First-principles data

hydroxylated α-Al2O3(0001) with 15.3 bridging OH/nm², after adsorption of 5.8 HF/nm², removal of one surface atom as H2O(g), surface area of 1.37 nm² per cell / HSE06//r²SCAN+rVV10 (remark: not checked against measurements; a rebuilt layer, which a real surface needn't reach; an upper bound) / ΔE_removal at the most favorable site found, with any ligands drawn from the surface 0.61 eV
Ru in P6_3/mmc, No. 194, Pd on Ru's site at the I2 stacking fault on (0001) / DFT (r2SCAN) (remark: not checked against measurements; the reference site may not be converged) / segregation energy at the site closest to the fault plane (negative = bound) -0.405 eV
amorphous mixed oxide of indium, gallium and zinc in the atomic proportions 2:1:1, H atom (of a hydroxyl; nearest O at 1.004 and 1.69 Å; its O has Ga at 1.87 Å (which has 4 O), Ga at 1.92 Å (5 O)) at an O vacancy holding two H (charge +2; as one H on metal and a hydroxyl; the missing O was bonded to 2 Ga and 1 Zn; nearest metals Ga at 1.8 Å, Ga at 1.9 Å, Zn at 2.1 Å, Ga at 2.5 Å and Ga at 3.7 Å) / DFT (r2SCAN) (remark: such values missed their lab check, which had only other elements; a learned potential made the glass) / ²H NMR quadrupolar coupling parameter C_Q 0.187 MHz / asymmetry η_Q of the quadrupole coupling tensor 0.09
gas-phase dissociative ionization e⁻ + SiMe2(OtBu) → SiMe(OtBu)⁺ + CH3 + 2 e⁻ / PBE0-D3(BJ)//ωB97X-D3(BJ) (remark: not checked against measurements) / thermodynamic energy threshold E_thr at 0 K 9.76 eV
CCCHO adsorbed on Cu(111) / r²SCAN+rVV10//rev-vdW-DF2 (remark: the same calculation in rev-vdW-DF2 missed its lab check) / formation energy E_f with respect to gaseous CH4, H2O and H2 6.21 eV
reaction of SiF3-OPO(OH)2 (phosphosilicate glass model cluster) with HF2⁻ in water to break the Si–O bond, associative pathway, 3 additional explicit waters, etchant concentration 1 mol/L / LC-ωPBE-D3(BJ)/SMD//B3LYP-D4 (remark: this method missed its lab check) / Int3 adduct free energy vs. free reactants (25 °C) -81.8 kJ mol⁻¹ / ΔG(separated reactants → TS4) at 25 °C (H transfer with Si–O bond breaking) -49.5 kJ mol⁻¹ / G(INT4, adduct) − G(separated reactants) at 25 °C -73.0 kJ mol⁻¹ / Gibbs energy of the fifth transition state relative to the separated reactants (Si-F forms and H transfer, 25 °C) -45.9 kJ/mol / relative free energy ΔG of the adduct IM5 at 25 °C (separated reactants taken as zero) -99.5 kJ mol⁻¹ / Gibbs energy ΔG of transition state 6 (silicon–oxygen bond cleavage) at 25 °C referenced to the reactants at infinite separation -70.0 kJ mol⁻¹
4H-SiC in P63mc, Ca on Si's site, on the quasi-cubic site of Si, net spin 1 μB at charge +1 and 2 μB at charge 0 / hybrid DFT (HSE06) (remark: the spin is unsure; may be a broken-symmetry spin state; from an extrapolated curve; such barriers missed their lab check, and real ones can be far lower) / classical hole trapping barrier from configuration-coordinate potential energy curves, defect charge 0 before capture 0.03 eV
N_O defect in a-In-Ga-Zn-O with a cation ratio of In:Ga:Zn = 3:1:1, fourfold O site in the pristine host, with Ga at 2.00 Å and In at 2.19, 2.32 and 2.34 Å / hybrid DFT (HSE06) (remark: a learned potential made the glass; not checked against measurements, and a related check on crystals missed; one site in one model) / reaction energy E_r for occupying the vacant O site from ½N2 (charge state going from 0 to -1, electron chemical potential at the CBM, negative if downhill) -0.09 eV / reaction energy E_r for occupying the vacant O site from ½N2 (charge state going from +2 to -1, electron chemical potential at the CBM, negative if downhill) 0.66 eV
amorphous In-Ga oxide (In:Ga = 1:1), O atom (bonded to 2 In and 1 Ga; to 3 In and 1 Ga without the defect; 2.29 Å from the defect) at an O vacancy holding one H (charge +1; as H on metal; the missing O was bonded to 3 In; nearest metals In at 2.0 Å, In at 2.2 Å, In at 2.5 Å, Ga at 3.4 Å and In at 3.4 Å) / DFT (r2SCAN) (remark: not checked against measurements; a learned potential made the glass; without the cell's charged background, about 0.2 eV higher per unit of positive charge; with the core hole its sign may differ) / initial-state ΔBE(O 1s) vs. the O mean in the defect-free film 0.17 eV / ΔE_B(O 1s, initial state) with respect to the same site in the defect-free cell 0.23 eV
α-cristobalite SiO2(101) with 4.9 single silanols per nm², reaction O-H* + SiMe3Cl → O-SiMe2Cl* + CH4 (first ligand exchange), 1.63 nm² cell / r²SCAN+rVV10 (remark: this method missed its lab check on barriers; a lower path may exist; other bonds change too) / activation barrier from the adsorbed state 1.89 eV / saddle-point energy relative to the separated reactants 1.36 eV / reverse activation barrier measured from the adsorbed final state 2.98 eV / overall activation energy, largest rise from any state to a later one, with desorption included 1.89 eV
intermediate of the gas-phase oxidative addition Ru(cod)(CO)2 + H2 → RuH2(cod)(CO)2, singlet, with both the old and the new bonds; cod: 1,5-cyclooctadiene / PW6B95-D3(BJ)//ωB97X-D3(BJ) (remark: not checked against measurements) / 298 K enthalpy referenced to the isolated reactants -39.7 kJ mol⁻¹
single F-for-Ti substitution 5.1 Å under the mixed Si–Ti termination of Ti5Si3(0001), relaxed F position: off-site / BEEF-vdW on rescaled rev-vdW-DF2 geometries (remark: the same calculation in rev-vdW-DF2 missed its lab check on pure metals) / reaction energy for substituting F for Ti, consuming HF(g) and yielding ½ H2(g) and Ti(s) 1.70 eV
InGaZnO4 (amorphous, quench rate = 3 K/ps), O atom (neighbours Ga at 1.84 Å (which has 4 O), In at 2.10 Å (6 O), In at 2.12 Å (5 O); 2.5 Å from the defect) at interstitial H (charge -1; as H on metal; nearest metals Zn at 1.8 Å, In at 2.0 Å, In at 2.4 Å, Ga at 2.7 Å and Ga at 2.7 Å) / DFT (r2SCAN) (remark: such values missed their lab check; a learned potential made the glass; usually not the lowest form at this charge) / ¹⁷O quadrupole coupling C_Q (eQV_zz/h) 3.60 MHz / asymmetry η_Q of the quadrupole coupling tensor 0.45
gas-phase reaction [InCl2(OH)]2 → 2 InCl2(OH) / a collision-limit estimate on CCSD(T)//PBE0-D3(BJ) (remark: not checked against measurements) / log10 of an upper bound on the high-pressure rate constant in s⁻¹ at 200 °C -4.5 / log10 of an upper bound on the high-pressure rate constant in s⁻¹ at 300 °C -0.2 / log10 of an upper bound on the high-pressure rate constant in s⁻¹ at 400 °C 2.9
Al3Pt2 in P-3m1, No. 164, grain-boundary-free, perfectly rough surfaces (p = 0), orientationally averaged / r²SCAN + SOC + a Boltzmann size-effect model (remark: not checked against measurements; its bulk resistivity comes from a calculation that missed its lab check) / ρ(295 K) of a square wire, w = h = 5 nm 48.4 μΩ·cm / ρ(295 K) of a square wire, w = h = 10 nm 28.1 μΩ·cm / ρ(295 K) of a square wire, w = h = 20 nm 17.7 μΩ·cm / ρ(295 K) of a square wire, w = h = 50 nm 11.3 μΩ·cm
bare cubic TaN(100), distorted, O atom (in C5H7O; bonded to C, and to Ta of the surface) of reacted acetylacetone (enol) (split into C5H7O (on Ta) and OH (on Ta)), coverage 0.65 per nm² / r²SCAN ΔSCF on r²SCAN+rVV10 geometries (remark: its lab check passed, but had no case like this; the thin slab distorts; the surface is metastable, as it has a lower form; the slab is probably too thin, so it may be 0.4 eV off; other products may be lower) / O 1s BE (vs. E_F, one-point calibration to experiment) 531.54 eV